Simulation summary

[SevenNet-l3i5 (machine-learned potential)] TiZnGa [P-6m2]: lowest optical phonon at the zone centre (negative if imaginary) = 111.5 cm⁻¹
[BEEF-vdW] cubic Mo2RuCu [Fm-3m]: lowest optical phonon at the zone centre (negative if imaginary) = -115.5 cm⁻¹
[DFT-HSE06] tetragonal SrMgCuSi2 [I-4m2]: lowest optical phonon at the zone centre (negative if imaginary) = 110.4 cm⁻¹
[DFT-PBEsol] monoclinic SnPbInI7 [Cm]: lowest optical phonon at the zone centre (negative if imaginary) = 11.91 cm⁻¹, mean electronic relative permittivity = 7.747, long-wavelength refractive index (mean over directions) = 2.783
[DFT-PBEsol] tetragonal BaLaO2Cl [P4mm]: lowest optical phonon at the zone centre (negative if imaginary) = 88.43 cm⁻¹, mean electronic relative permittivity = 3.468, mean lattice thermal conductivity at 300 K = 5.124 W/(m K), lattice thermal conductivity across the c axis at 300 K = 6.812 W/(m K), lattice thermal conductivity along the c axis at 300 K = 1.747 W/(m K), mean lattice thermal conductivity at 300 K with a single isotope of each element = 5.137 W/(m K)
[PET-OMAD-S (machine-learned potential)] triclinic RbCdBiBr3Cl3 [P1]: lowest optical phonon at the zone centre (negative if imaginary) = 21.37 cm⁻¹
[GFN1-xTB (tight binding)] alpha-titanium [P6_3/mmc], +4.5% [11-20]/[1-100] shear strain: lowest optical phonon at the zone centre (negative if imaginary) = 150.8 cm⁻¹
[DFT-HSE06] rhombohedral BaPdNiAl [R3m]: lowest optical phonon at the zone centre (negative if imaginary) = 54.09 cm⁻¹
[SevenNet-0 (machine-learned potential)] tetragonal Sr2CuInO3S [P4/nmm], (001)-plane biaxial strain: +1.6%, cell clamped out of plane: lowest optical phonon at the zone centre (negative if imaginary) = -80.96 cm⁻¹
[DFT-HSE06] trigonal TiTaGaC [P-3m1], biaxially strained by -3% in the (0001) plane: lowest optical phonon at the zone centre (negative if imaginary) = 80.14 cm⁻¹
[PET-MAD-S 1.6 (machine-learned potential)] tetragonal Ti3Cu [I4/mmm]: lowest optical phonon at the zone centre (negative if imaginary) = 137.2 cm⁻¹
[MACE-MPA-0 (machine-learned potential)] tetragonal Ag3TiAl4 [P4/mmm]: lowest optical phonon at the zone centre (negative if imaginary) = 27.60 cm⁻¹